DFT results

compound & space group & theory & remark & result \\
\hline
InBiSe₂ & R3m, #160 & PBE0 & - & calculated band gap 1.35 eV \\
Mg₂SiGeSe₆ & R3, #146 & HSE06 hybrid DFT & doubtful & electron effective mass 0.36 m_e \\
Ga₇NAs₆ & R3m, #160 & SOGGA & doubtful: it includes the strain energy of another functional's geometry & formation energy -0.18 eV/atom \\
HfNb2MoC4 & P2/m & DFT (PBEsol) & - & density of states within about 0.2 eV of the Fermi level 0.340 states/eV per atom; shear modulus (Hill average) 212.2 GPa; Young's modulus (Hill average) 518.6 GPa; Poisson's ratio (Hill average) 0.222; longitudinal speed of sound in a polycrystal 7.882 km/s; transverse speed of sound in a polycrystal 4.712 km/s \\